Calculated properties

Q: What does a mean-field microkinetic model on optB88-vdW//rev-vdW-DF2 (worse than guessing on published processes) give for thermal ALD of Cu on Cu(111) from Cu(hfac)(cod), then O2, then H2 (doses: 10 Pa for 2 s then 100 Pa for 10 s then 100 Pa for 10 s, with 5 s purges, cod: 1,5-cyclooctadiene, hfac: hexafluoroacetylacetonate) (remark: this model missed its lab check; the precursor already loosens a ligand as it lands; the model has no sink for the precursor's carbon, so any that stays limits growth; saturation is unsure, as dense layers rebuild the surface; near this end, growth that counts as self-limited may still rise with the dose)?
A: The lowest temperature of the ALD window (scanned from 50 to 400 °C) is 300 °C.

Q: What does ωB97M(2) with measured sublimation enthalpies and rev-vdW-DF2's formation energy of the solid give for the net deposition reaction Mo(CO)6 (g) + 2 SiH3N(CH3)2 (g) -> MoSi2 (s) + 2 CH3NCH2 (g) + 6 CO (g) + 4 H2 (g) (remark: the same calculation in ωB97M-V missed its lab check)?
A: The reaction enthalpy at 298 K is 4.09 eV.

Q: What does r2SCAN ΔSCF give for a magnesium-for-gallium substitution paired with a sulfur-for-phosphorus substitution in GaP (charge 0, atom: P with 3 Ga at 2.32 to 2.34 Å and 1 Mg at 2.45 Å, 2.5 Å from the defect) (remark: such values missed their lab check, which had only other elements; one k-point can split like atoms by about 0.3 eV)?
A: The core-level P 2p binding-energy shift (relative to the perfect crystal) is -0.54 eV, the initial-state part of the P 2p shift (relative to the perfect crystal) is -0.64 eV and the final-state (screening) part of the P 2p shift (relative to the perfect crystal) is 0.10 eV.

Task: estimate the RPBE//rev-vdW-DF2 result for the reaction CHCCCHCO* → CHCCCH* + CO* on Rh(100).
Answer: activation barrier from the adsorbed reactant 0.33 eV

Task: estimate the HSE06 ΔSCF on r2SCAN+rVV10 geometries result for a surface Ge atom (bonded to 3 Ge, and to Sn of the adsorbate; level with the adsorbate-free surface's top heavy atom) beside the adsorbed product of the step Ge-H* + Sn(NMe2)4 → Ge-Sn(NMe2)3* + HNMe2 on Ge(100)-(2×1) with two H atoms per dimer, one at each end (coverage 0.78 per nm²) (remark: its lab check passed, but had no case like this; a 3p hole stands in for the 3d one; the product may have lower forms).
Answer: core-level Ge 3d5/2 binding energy (from the vacuum level of the adsorbate-free surface, calibrated to one measured line) 33.77 eV and core-level Ge 3d5/2 binding-energy shift (relative to the substrate's own line) 0.07 eV

Q: What does r²SCAN give for an O vacancy near the Al2O3/In-terminated InP(001) interface (0.1 Å into the amorphous Al2O3 from interface 1, the upper cation-terminated (001) face of InP against Al2O3, at a site bonded to 1 Al + 2 In) (remark: one site in one model; a metastable level in HSE06; includes a wider rearrangement of the stack; not converged with the cell's size; a lower structure may be missing; the same calculation in HSE06 missed its lab check)?
A: The transition level above valence band of InP (+2/+1) is 0.21 eV.

Q: What does r²SCAN give for P-4m2 GaAlAs2 with 3.4×10²⁰ Be atoms/cm³ occupying 3.12% of the Al positions (ordered alloy, periodic array of neutral dopants, at the undoped r2SCAN lattice, no spin-orbit coupling) (remark: not checked against measurements)?
A: The Fermi level below the valence band edge is 0.122 eV and the Fermi level below the conduction band edge is 1.547 eV.

Q: What does HSE06 on r2SCAN geometries give for an O atom (bonded to 2 Ga at 1.76 to 1.77 Å) in amorphous In-Ga oxide (In:Ga = 1:2) (defect-free, quenched sample 7) (remark: such values missed their lab check; a learned potential made the glass)?
A: The quadrupole coupling C_Q of ¹⁷O is -7.25 MHz.